Relaxed structures from a DFT study of H2 adsorbed on Si-terminated TaSi2(10-12) precovered with 15.7 H per nm²

They can include metastable forms and reference structures, such as a clean host or a free molecule. Learned potentials proposed many of the starting structures, and made any amorphous part.

A slab (H24Si60Ta27), relaxed in rev-vdW-DF2 with the first 45 atoms held:
111
Lattice="14.3049 0 0 -4.6427 10.6756 0 0 0 22.5" pbc="T T F"
Si 10.787 1.638 6
Si 6.519 2.264 6.038
Si -0.298 5.197 6
Si 9.74 5.822 6.038
Si 2.923 8.755 6
Si -1.344 9.381 6.038
Si 13.721 0.529 6.488
Si 2.636 4.087 6.488
Si 5.857 7.646 6.488
Ta 8.317 0.564 6.88
Si 4.068 1.101 6.86
Ta 11.538 4.123 6.88
Si 7.289 4.66 6.86
Ta 0.454 7.681 6.88
Si 10.509 8.218 6.86
Ta 0.257 3.004 7.31
Ta 3.478 6.563 7.31
Ta 6.698 10.121 7.31
Ta 1.67 0.107 7.74
Ta 4.891 3.665 7.74
Ta 8.112 7.224 7.74
Si 9.069 3.049 7.759
Si -2.015 6.607 7.759
Si 1.205 10.166 7.759
Si 12.182 1.921 8.132
Si 1.098 5.48 8.132
Si 4.319 9.038 8.132
Si 6.761 2.045 8.581
Si 2.493 2.671 8.62
Si 9.981 5.604 8.581
Si 5.714 6.229 8.62
Si -1.103 9.162 8.581
Si 8.935 9.788 8.62
Si 9.695 0.936 9.069
Si -1.389 4.494 9.069
Si 1.831 8.053 9.069
Si 0.042 1.508 9.442
Si 3.263 5.067 9.442
Si 6.483 8.625 9.442
Ta 4.291 0.971 9.461
Ta 7.512 4.53 9.461
Ta 10.733 8.088 9.461
Ta 10.536 3.411 9.891
Ta -0.548 6.97 9.891
Ta 2.672 10.528 9.891
Ta 11.955 0.522 10.309
Si 5.046 3.481 10.34
Ta 0.865 4.071 10.295
Si 8.252 6.993 10.326
Si -2.81 10.604 10.322
Ta 4.088 7.634 10.363
Si 8.18 2.301 10.717
Si 11.4 5.841 10.658
Si 0.317 9.409 10.679
Si 12.784 3.074 11.138
Si 1.676 6.623 11.133
Si 9.224 9.615 11.188
Si 4.924 10.168 11.189
Si 2.704 2.46 11.333
Si 5.943 6.058 11.295
Si 5.728 1.345 11.633
Si 8.924 4.887 11.676
Si -2.199 8.473 11.652
Ta 0.264 1.425 12.039
Ta 3.447 4.954 12.017
Ta 6.842 8.581 12
Si 10.35 1.937 12.061
Si -0.721 5.442 12.068
Si 2.547 8.998 12.12
Ta 3.42 0.189 12.432
Ta 6.593 3.764 12.435
Ta 9.73 7.359 12.503
Ta 11.203 4.414 12.842
Si 12.164 0.547 12.922
Ta 7.994 0.85 12.899
Si 1.029 3.941 12.919
Ta 0.05 7.966 12.865
Si 3.878 7.245 13.11
H 8.304 8.451 13.31
Si 4.133 2.853 13.398
Si 7.269 6.327 13.438
Si -3.713 10.023 13.408
Si -2.275 6.751 13.479
Si 1.026 10.304 13.498
H 5.885 8.635 13.609
H 0.867 1.138 13.738
H 4.102 4.696 13.698
Si -1.175 2.897 13.808
Si 1.719 6.163 13.818
H 8.868 6.375 13.938
Si 5.52 10.255 13.882
H 5.732 3.01 13.96
Si 8.671 3.243 13.983
H 6.763 4.768 13.973
H -2.137 10.182 13.96
H 4.321 0.553 14.082
H 10.684 7.616 14.141
H 10.23 3.756 14.33
H 8.844 1.617 14.428
H 11.84 5.368 14.428
H -1.194 7.529 14.419
H 0.857 8.874 14.405
H 6.735 0.4 14.459
H 4.495 7.479 14.456
H 3.617 2.733 14.801
H 6.792 6.706 14.811
H -4.186 9.85 14.82
H -0.857 2.586 15.252
H 2.032 5.87 15.268
H 5.8 10.002 15.347
H 8.396 3.642 15.411

A slab (H26Si60Ta27), relaxed in rev-vdW-DF2 with the first 45 atoms held:
113
Lattice="14.3049 0 0 -4.6427 10.6756 0 0 0 25" pbc="T T F"
Si 10.787 1.638 6
Si 6.519 2.264 6.038
Si -0.298 5.197 6
Si 9.74 5.822 6.038
Si 2.923 8.755 6
Si -1.344 9.381 6.038
Si 13.721 0.529 6.488
Si 2.636 4.087 6.488
Si 5.857 7.646 6.488
Ta 8.317 0.564 6.88
Si 4.068 1.101 6.86
Ta 11.538 4.123 6.88
Si 7.289 4.66 6.86
Ta 0.454 7.681 6.88
Si 10.509 8.218 6.86
Ta 0.257 3.004 7.31
Ta 3.478 6.563 7.31
Ta 6.698 10.121 7.31
Ta 1.67 0.107 7.74
Ta 4.891 3.665 7.74
Ta 8.112 7.224 7.74
Si 9.069 3.049 7.759
Si -2.015 6.607 7.759
Si 1.205 10.166 7.759
Si 12.182 1.921 8.132
Si 1.098 5.48 8.132
Si 4.319 9.038 8.132
Si 6.761 2.045 8.581
Si 2.493 2.671 8.62
Si 9.981 5.604 8.581
Si 5.714 6.229 8.62
Si -1.103 9.162 8.581
Si 8.935 9.788 8.62
Si 9.695 0.936 9.069
Si -1.389 4.494 9.069
Si 1.831 8.053 9.069
Si 0.042 1.508 9.442
Si 3.263 5.067 9.442
Si 6.483 8.625 9.442
Ta 4.291 0.971 9.461
Ta 7.512 4.53 9.461
Ta 10.733 8.088 9.461
Ta 10.536 3.411 9.891
Ta -0.548 6.97 9.891
Ta 2.672 10.528 9.891
Si 5.064 3.49 10.334
Ta 0.88 4.076 10.303
Si 8.243 7.006 10.342
Ta 4.078 7.633 10.288
Si -2.832 10.581 10.32
Ta 11.951 0.517 10.378
Si 8.142 2.305 10.71
Si 11.388 5.838 10.688
Si 0.314 9.398 10.671
Si 12.806 3.108 11.113
Si 1.698 6.627 11.135
Si 2.791 2.497 11.205
Si 9.169 9.601 11.211
Si 4.927 10.188 11.182
Si 5.949 6.031 11.262
Si -2.171 8.462 11.635
Si 5.673 1.351 11.657
Si 8.938 4.873 11.689
Ta 0.382 1.46 11.996
Si 10.278 1.904 12.01
Ta 3.496 4.989 12.05
Ta 6.687 8.49 11.988
Si -0.683 5.447 12.08
Si 2.498 8.984 12.058
Ta 6.602 3.76 12.448
Ta 3.273 0.241 12.51
Ta 9.753 7.339 12.521
Ta 7.926 0.811 12.881
Si 1.139 4.054 12.909
Ta 11.257 4.345 12.877
Si 4.215 7.442 12.902
Ta 0.078 7.962 12.866
Si 12.324 1.247 13.099
H 1.83 1.361 13.3
H 8.244 8.326 13.256
Si 4.182 2.912 13.398
Si -3.841 9.888 13.373
Si 7.3 6.308 13.454
Si -2.248 6.731 13.485
Si 0.943 10.322 13.471
H 6.48 9.534 13.616
H 4.007 4.682 13.773
Si 2 6.431 13.806
Si 4.848 9.561 13.866
H -2.253 9.978 13.934
H 5.782 3.053 13.991
Si -0.819 3.214 13.958
Si 8.62 3.16 14.032
H 6.741 4.786 13.98
H 8.903 6.395 13.987
H 10.709 7.648 14.142
H 4.233 0.469 14.158
H 10.188 3.662 14.321
H 6.679 0.383 14.438
H 11.882 0.65 14.414
H 8.847 1.525 14.403
H 11.86 5.352 14.449
H -1.162 7.511 14.42
H 0.812 8.897 14.397
H 3.706 2.697 14.802
H 6.838 6.716 14.829
H -4.37 10.044 14.771
H 2.322 6.122 15.25
H 5.004 9.23 15.334
H -0.5 2.907 15.399
H 8.37 3.54 15.468
H 1.607 1.046 16.424
H 2.235 1.456 16.478

A slab (H26Si60Ta27), relaxed in rev-vdW-DF2 with the first 45 atoms held:
113
Lattice="14.3049 0 0 -4.6427 10.6756 0 0 0 25" pbc="T T F"
Si 10.787 1.638 6
Si 6.519 2.264 6.038
Si -0.298 5.197 6
Si 9.74 5.822 6.038
Si 2.923 8.755 6
Si -1.344 9.381 6.038
Si 13.721 0.529 6.488
Si 2.636 4.087 6.488
Si 5.857 7.646 6.488
Ta 8.317 0.564 6.88
Si 4.068 1.101 6.86
Ta 11.538 4.123 6.88
Si 7.289 4.66 6.86
Ta 0.454 7.681 6.88
Si 10.509 8.218 6.86
Ta 0.257 3.004 7.31
Ta 3.478 6.563 7.31
Ta 6.698 10.121 7.31
Ta 1.67 0.107 7.74
Ta 4.891 3.665 7.74
Ta 8.112 7.224 7.74
Si 9.069 3.049 7.759
Si -2.015 6.607 7.759
Si 1.205 10.166 7.759
Si 12.182 1.921 8.132
Si 1.098 5.48 8.132
Si 4.319 9.038 8.132
Si 6.761 2.045 8.581
Si 2.493 2.671 8.62
Si 9.981 5.604 8.581
Si 5.714 6.229 8.62
Si -1.103 9.162 8.581
Si 8.935 9.788 8.62
Si 9.695 0.936 9.069
Si -1.389 4.494 9.069
Si 1.831 8.053 9.069
Si 0.042 1.508 9.442
Si 3.263 5.067 9.442
Si 6.483 8.625 9.442
Ta 4.291 0.971 9.461
Ta 7.512 4.53 9.461
Ta 10.733 8.088 9.461
Ta 10.536 3.411 9.891
Ta -0.548 6.97 9.891
Ta 2.672 10.528 9.891
Si 5.064 3.49 10.334
Ta 0.88 4.076 10.303
Si 8.242 7.006 10.342
Ta 4.078 7.633 10.287
Si -2.831 10.581 10.32
Ta 11.951 0.517 10.378
Si 8.141 2.304 10.71
Si 11.388 5.838 10.688
Si 0.315 9.398 10.671
Si 12.806 3.108 11.113
Si 1.698 6.627 11.134
Si 2.791 2.497 11.207
Si 9.169 9.601 11.21
Si 4.927 10.188 11.182
Si 5.949 6.031 11.262
Si -2.171 8.462 11.634
Si 5.671 1.351 11.658
Si 8.938 4.873 11.688
Ta 0.382 1.459 11.996
Si 10.277 1.904 12.009
Ta 6.686 8.49 11.988
Ta 3.496 4.99 12.051
Si -0.683 5.448 12.079
Si 2.498 8.983 12.058
Ta 6.603 3.76 12.448
Ta 3.272 0.24 12.511
Ta 9.752 7.34 12.521
Ta 7.925 0.811 12.881
Si 1.137 4.055 12.91
Ta 11.256 4.345 12.876
Si 4.216 7.442 12.901
Ta 0.077 7.962 12.866
Si 12.323 1.242 13.097
H 1.829 1.361 13.302
H 8.244 8.327 13.257
Si 4.186 2.913 13.396
Si -3.843 9.888 13.376
Si 7.3 6.309 13.454
Si -2.248 6.731 13.484
Si 0.942 10.322 13.471
H 6.479 9.533 13.617
H 4.006 4.683 13.775
Si 2.002 6.436 13.805
Si 4.847 9.56 13.867
H -2.254 9.975 13.933
H 5.786 3.056 13.992
Si -0.822 3.209 13.956
Si 8.621 3.16 14.031
H 6.743 4.786 13.98
H 8.903 6.396 13.988
H 10.709 7.649 14.142
H 4.233 0.463 14.16
H 10.191 3.661 14.322
H 6.679 0.382 14.438
H 11.882 0.647 14.412
H 8.847 1.525 14.402
H 11.86 5.351 14.449
H -1.162 7.51 14.42
H 0.812 8.897 14.396
H 3.712 2.686 14.798
H 6.837 6.716 14.829
H -4.369 10.049 14.774
H 2.329 6.136 15.249
H 5.002 9.229 15.334
H -0.507 2.895 15.396
H 8.371 3.54 15.466
H 2.19 3.881 16.75
H 1.729 3.355 17.024

A slab (H26Si60Ta27), relaxed in rev-vdW-DF2 with the first 45 atoms held:
113
Lattice="14.3049 0 0 -4.6427 10.6756 0 0 0 25" pbc="T T F"
Si 10.787 1.638 6
Si 6.519 2.264 6.038
Si -0.298 5.197 6
Si 9.74 5.822 6.038
Si 2.923 8.755 6
Si -1.344 9.381 6.038
Si 13.721 0.529 6.488
Si 2.636 4.087 6.488
Si 5.857 7.646 6.488
Ta 8.317 0.564 6.88
Si 4.068 1.101 6.86
Ta 11.538 4.123 6.88
Si 7.289 4.66 6.86
Ta 0.454 7.681 6.88
Si 10.509 8.218 6.86
Ta 0.257 3.004 7.31
Ta 3.478 6.563 7.31
Ta 6.698 10.121 7.31
Ta 1.67 0.107 7.74
Ta 4.891 3.665 7.74
Ta 8.112 7.224 7.74
Si 9.069 3.049 7.759
Si -2.015 6.607 7.759
Si 1.205 10.166 7.759
Si 12.182 1.921 8.132
Si 1.098 5.48 8.132
Si 4.319 9.038 8.132
Si 6.761 2.045 8.581
Si 2.493 2.671 8.62
Si 9.981 5.604 8.581
Si 5.714 6.229 8.62
Si -1.103 9.162 8.581
Si 8.935 9.788 8.62
Si 9.695 0.936 9.069
Si -1.389 4.494 9.069
Si 1.831 8.053 9.069
Si 0.042 1.508 9.442
Si 3.263 5.067 9.442
Si 6.483 8.625 9.442
Ta 4.291 0.971 9.461
Ta 7.512 4.53 9.461
Ta 10.733 8.088 9.461
Ta 10.536 3.411 9.891
Ta -0.548 6.97 9.891
Ta 2.672 10.528 9.891
Ta 11.955 0.522 10.309
Si 5.046 3.48 10.34
Ta 0.865 4.071 10.295
Si 8.252 6.993 10.326
Si -2.81 10.604 10.322
Ta 4.087 7.634 10.363
Si 8.18 2.301 10.719
Si 11.4 5.841 10.658
Si 0.317 9.409 10.679
Si 12.784 3.075 11.139
Si 1.676 6.623 11.133
Si 9.225 9.615 11.187
Si 4.924 10.168 11.19
Si 2.704 2.459 11.333
Si 5.942 6.058 11.296
Si 5.729 1.345 11.633
Si 8.924 4.887 11.676
Si -2.2 8.473 11.652
Ta 0.264 1.425 12.038
Ta 3.446 4.953 12.017
Ta 6.843 8.581 11.999
Si 10.351 1.937 12.062
Si -0.721 5.442 12.068
Si 2.548 8.998 12.121
Ta 3.42 0.189 12.432
Ta 6.592 3.765 12.435
Ta 9.73 7.359 12.503
Ta 11.203 4.415 12.843
Si 12.166 0.547 12.922
Ta 7.995 0.85 12.901
Si 1.029 3.944 12.918
Ta 0.048 7.967 12.864
Si 3.877 7.245 13.11
H 8.306 8.453 13.309
Si 4.134 2.851 13.394
Si 7.27 6.329 13.438
Si -3.713 10.024 13.409
Si -2.275 6.752 13.479
Si 1.026 10.303 13.498
H 5.893 8.64 13.613
H 0.863 1.139 13.739
H 4.103 4.697 13.697
Si -1.169 2.902 13.808
Si 1.721 6.169 13.818
H 8.87 6.376 13.938
Si 5.523 10.257 13.883
H 5.732 3.011 13.961
Si 8.667 3.244 13.986
H 6.755 4.775 13.971
H -2.135 10.182 13.961
H 4.321 0.553 14.082
H 10.685 7.617 14.14
H 10.226 3.756 14.33
H 8.844 1.619 14.429
H 11.842 5.368 14.428
H -1.196 7.533 14.418
H 4.509 7.474 14.449
H 0.856 8.874 14.405
H 6.735 0.399 14.46
H 3.614 2.73 14.796
H 6.799 6.71 14.813
H -4.185 9.85 14.82
H -0.852 2.59 15.252
H 2.028 5.869 15.268
H 5.803 10.005 15.348
H 8.391 3.646 15.412
H 4.687 4.766 16.408
H 5.389 5.034 16.411

A slab (H26Si60Ta27), relaxed in rev-vdW-DF2 with the first 45 atoms held:
113
Lattice="14.3049 0 0 -4.6427 10.6756 0 0 0 25" pbc="T T F"
Si 10.787 1.638 6
Si 6.519 2.264 6.038
Si -0.298 5.197 6
Si 9.74 5.822 6.038
Si 2.923 8.755 6
Si -1.344 9.381 6.038
Si 13.721 0.529 6.488
Si 2.636 4.087 6.488
Si 5.857 7.646 6.488
Ta 8.317 0.564 6.88
Si 4.068 1.101 6.86
Ta 11.538 4.123 6.88
Si 7.289 4.66 6.86
Ta 0.454 7.681 6.88
Si 10.509 8.218 6.86
Ta 0.257 3.004 7.31
Ta 3.478 6.563 7.31
Ta 6.698 10.121 7.31
Ta 1.67 0.107 7.74
Ta 4.891 3.665 7.74
Ta 8.112 7.224 7.74
Si 9.069 3.049 7.759
Si -2.015 6.607 7.759
Si 1.205 10.166 7.759
Si 12.182 1.921 8.132
Si 1.098 5.48 8.132
Si 4.319 9.038 8.132
Si 6.761 2.045 8.581
Si 2.493 2.671 8.62
Si 9.981 5.604 8.581
Si 5.714 6.229 8.62
Si -1.103 9.162 8.581
Si 8.935 9.788 8.62
Si 9.695 0.936 9.069
Si -1.389 4.494 9.069
Si 1.831 8.053 9.069
Si 0.042 1.508 9.442
Si 3.263 5.067 9.442
Si 6.483 8.625 9.442
Ta 4.291 0.971 9.461
Ta 7.512 4.53 9.461
Ta 10.733 8.088 9.461
Ta 10.536 3.411 9.891
Ta -0.548 6.97 9.891
Ta 2.672 10.528 9.891
Ta 11.955 0.522 10.309
Si 5.046 3.481 10.34
Ta 0.865 4.071 10.295
Si 8.251 6.993 10.326
Si -2.81 10.604 10.322
Ta 4.088 7.634 10.363
Si 8.18 2.301 10.719
Si 11.4 5.841 10.658
Si 0.317 9.409 10.679
Si 12.784 3.075 11.139
Si 1.676 6.623 11.133
Si 9.225 9.615 11.187
Si 4.924 10.168 11.19
Si 2.703 2.459 11.333
Si 5.942 6.058 11.296
Si 5.728 1.345 11.634
Si 8.924 4.887 11.677
Si -2.2 8.473 11.652
Ta 0.264 1.424 12.038
Ta 3.445 4.953 12.017
Ta 6.843 8.581 11.999
Si 10.351 1.937 12.062
Si -0.721 5.441 12.068
Si 2.548 8.998 12.121
Ta 3.42 0.188 12.432
Ta 6.592 3.765 12.436
Ta 9.731 7.359 12.503
Ta 11.203 4.415 12.843
Si 12.166 0.547 12.921
Ta 7.995 0.85 12.901
Si 1.029 3.944 12.919
Ta 0.049 7.967 12.865
Si 3.878 7.245 13.109
H 8.306 8.454 13.308
Si 4.134 2.851 13.394
Si 7.269 6.329 13.439
Si -3.714 10.024 13.409
Si -2.275 6.752 13.479
Si 1.025 10.303 13.498
H 5.892 8.641 13.613
H 0.863 1.139 13.739
H 4.102 4.696 13.697
Si -1.169 2.902 13.808
Si 1.722 6.169 13.818
H 8.869 6.377 13.938
Si 5.523 10.258 13.884
H 5.732 3.012 13.962
Si 8.668 3.244 13.985
H 6.757 4.774 13.972
H -2.136 10.182 13.961
H 4.321 0.552 14.082
H 10.684 7.617 14.14
H 10.227 3.755 14.33
H 8.843 1.618 14.43
H 11.842 5.368 14.428
H -1.196 7.532 14.418
H 4.508 7.475 14.449
H 0.855 8.874 14.405
H 6.735 0.4 14.46
H 3.613 2.728 14.794
H 6.797 6.71 14.813
H -4.185 9.849 14.82
H -0.851 2.59 15.252
H 2.031 5.87 15.269
H 5.802 10.005 15.349
H 8.392 3.645 15.412
H 4.645 4.83 16.366
H 5.387 4.906 16.463

A slab (H26Si60Ta27), relaxed in rev-vdW-DF2 with the first 45 atoms held:
113
Lattice="14.3049 0 0 -4.6427 10.6756 0 0 0 25" pbc="T T F"
Si 10.787 1.638 6
Si 6.519 2.264 6.038
Si -0.298 5.197 6
Si 9.74 5.822 6.038
Si 2.923 8.755 6
Si -1.344 9.381 6.038
Si 13.721 0.529 6.488
Si 2.636 4.087 6.488
Si 5.857 7.646 6.488
Ta 8.317 0.564 6.88
Si 4.068 1.101 6.86
Ta 11.538 4.123 6.88
Si 7.289 4.66 6.86
Ta 0.454 7.681 6.88
Si 10.509 8.218 6.86
Ta 0.257 3.004 7.31
Ta 3.478 6.563 7.31
Ta 6.698 10.121 7.31
Ta 1.67 0.107 7.74
Ta 4.891 3.665 7.74
Ta 8.112 7.224 7.74
Si 9.069 3.049 7.759
Si -2.015 6.607 7.759
Si 1.205 10.166 7.759
Si 12.182 1.921 8.132
Si 1.098 5.48 8.132
Si 4.319 9.038 8.132
Si 6.761 2.045 8.581
Si 2.493 2.671 8.62
Si 9.982 5.604 8.581
Si 5.714 6.229 8.62
Si -1.103 9.162 8.581
Si 8.935 9.788 8.62
Si 9.695 0.936 9.069
Si -1.389 4.494 9.069
Si 1.831 8.053 9.069
Si 0.042 1.508 9.442
Si 3.263 5.067 9.442
Si 6.483 8.625 9.442
Ta 4.291 0.971 9.461
Ta 7.512 4.53 9.461
Ta 10.733 8.088 9.461
Ta 10.536 3.411 9.891
Ta -0.548 6.97 9.891
Ta 2.672 10.528 9.891
Ta 11.955 0.522 10.309
Si 5.046 3.481 10.34
Ta 0.865 4.07 10.296
Si 8.251 6.993 10.326
Si -2.81 10.604 10.322
Ta 4.087 7.634 10.363
Si 8.18 2.3 10.718
Si 11.401 5.841 10.658
Si 0.317 9.409 10.679
Si 12.784 3.075 11.138
Si 1.676 6.623 11.133
Si 9.225 9.615 11.188
Si 4.924 10.167 11.19
Si 2.703 2.46 11.335
Si 5.942 6.058 11.296
Si 5.728 1.345 11.634
Si 8.925 4.888 11.675
Si -2.201 8.474 11.653
Ta 0.263 1.424 12.038
Ta 3.446 4.954 12.017
Ta 6.843 8.581 12
Si 10.351 1.937 12.062
Si -0.721 5.442 12.069
Si 2.547 8.998 12.121
Ta 3.419 0.189 12.433
Ta 6.593 3.765 12.434
Ta 9.73 7.358 12.503
Ta 11.203 4.415 12.842
Si 12.166 0.546 12.921
Ta 7.995 0.85 12.9
Si 1.03 3.943 12.92
Ta 0.048 7.967 12.865
Si 3.876 7.246 13.111
H 8.306 8.454 13.309
Si 4.139 2.854 13.395
Si 7.268 6.329 13.441
Si -3.713 10.024 13.407
Si -2.276 6.752 13.479
Si 1.025 10.303 13.499
H 5.891 8.64 13.613
H 0.862 1.137 13.739
H 4.102 4.701 13.698
Si -1.171 2.901 13.806
Si 1.721 6.169 13.819
H 8.867 6.375 13.938
Si 5.523 10.258 13.883
H 5.739 3.014 13.961
Si 8.671 3.244 13.983
H 6.76 4.772 13.972
H -2.136 10.185 13.964
H 4.321 0.553 14.084
H 10.684 7.615 14.141
H 10.231 3.754 14.33
H 8.844 1.619 14.428
H 11.843 5.367 14.427
H -1.196 7.533 14.419
H 4.508 7.473 14.45
H 0.856 8.874 14.405
H 6.734 0.399 14.46
H 3.631 2.736 14.8
H 6.793 6.707 14.815
H -4.187 9.846 14.817
H -0.859 2.59 15.251
H 2.03 5.87 15.268
H 5.803 10.006 15.349
H 8.395 3.646 15.409
H 1.31 1.49 16.37
H 2.047 1.589 16.48

A slab (H24Si60Ta27), relaxed in rev-vdW-DF2 with the first 45 atoms held:
111
Lattice="14.3049 0 0 -4.6427 10.6756 0 0 0 25" pbc="T T F"
Si 10.787 1.638 6
Si 6.519 2.264 6.038
Si -0.298 5.197 6
Si 9.74 5.822 6.038
Si 2.923 8.755 6
Si -1.344 9.381 6.038
Si 13.721 0.529 6.488
Si 2.636 4.087 6.488
Si 5.857 7.646 6.488
Ta 8.317 0.564 6.88
Si 4.068 1.101 6.86
Ta 11.538 4.123 6.88
Si 7.289 4.66 6.86
Ta 0.454 7.681 6.88
Si 10.509 8.218 6.86
Ta 0.257 3.004 7.31
Ta 3.478 6.563 7.31
Ta 6.698 10.121 7.31
Ta 1.67 0.107 7.74
Ta 4.891 3.665 7.74
Ta 8.112 7.224 7.74
Si 9.069 3.049 7.759
Si -2.015 6.607 7.759
Si 1.205 10.166 7.759
Si 12.182 1.921 8.132
Si 1.098 5.48 8.132
Si 4.319 9.038 8.132
Si 6.761 2.045 8.581
Si 2.493 2.671 8.62
Si 9.981 5.604 8.581
Si 5.714 6.229 8.62
Si -1.103 9.162 8.581
Si 8.935 9.788 8.62
Si 9.695 0.936 9.069
Si -1.389 4.494 9.069
Si 1.831 8.053 9.069
Si 0.042 1.508 9.442
Si 3.263 5.067 9.442
Si 6.483 8.625 9.442
Ta 4.291 0.971 9.461
Ta 7.512 4.53 9.461
Ta 10.733 8.088 9.461
Ta 10.536 3.411 9.891
Ta -0.548 6.97 9.891
Ta 2.672 10.528 9.891
Si 5.064 3.49 10.334
Ta 0.88 4.076 10.303
Si 8.243 7.006 10.342
Ta 4.078 7.633 10.288
Si -2.832 10.581 10.32
Ta 11.951 0.517 10.378
Si 8.142 2.305 10.71
Si 11.388 5.838 10.688
Si 0.314 9.398 10.671
Si 12.806 3.108 11.113
Si 1.698 6.627 11.135
Si 2.791 2.497 11.205
Si 9.169 9.601 11.211
Si 4.927 10.188 11.183
Si 5.949 6.031 11.262
Si -2.171 8.462 11.635
Si 5.673 1.351 11.657
Si 8.938 4.873 11.689
Ta 0.382 1.46 11.996
Si 10.278 1.904 12.01
Ta 3.496 4.989 12.05
Ta 6.687 8.49 11.988
Si -0.683 5.447 12.08
Si 2.498 8.984 12.058
Ta 6.602 3.76 12.448
Ta 3.273 0.241 12.51
Ta 9.753 7.339 12.521
Ta 7.926 0.811 12.881
Si 1.139 4.054 12.909
Ta 11.257 4.345 12.877
Si 4.215 7.442 12.902
Ta 0.078 7.962 12.866
Si 12.324 1.247 13.099
H 1.83 1.361 13.3
H 8.244 8.326 13.256
Si 4.182 2.912 13.398
Si -3.841 9.888 13.373
Si 7.3 6.308 13.454
Si -2.248 6.731 13.485
Si 0.943 10.322 13.471
H 6.48 9.534 13.616
H 4.007 4.682 13.773
Si 2 6.431 13.806
Si 4.848 9.561 13.866
H -2.253 9.978 13.934
H 5.782 3.053 13.991
Si -0.819 3.214 13.958
Si 8.62 3.16 14.032
H 6.741 4.786 13.98
H 8.903 6.395 13.987
H 10.709 7.648 14.142
H 4.233 0.469 14.158
H 10.188 3.662 14.321
H 6.679 0.383 14.438
H 11.882 0.65 14.414
H 8.847 1.525 14.403
H 11.86 5.352 14.449
H -1.162 7.511 14.42
H 0.812 8.897 14.397
H 3.706 2.697 14.802
H 6.838 6.716 14.829
H -4.37 10.044 14.771
H 2.322 6.122 15.25
H 5.004 9.23 15.334
H -0.5 2.907 15.399
H 8.37 3.54 15.468
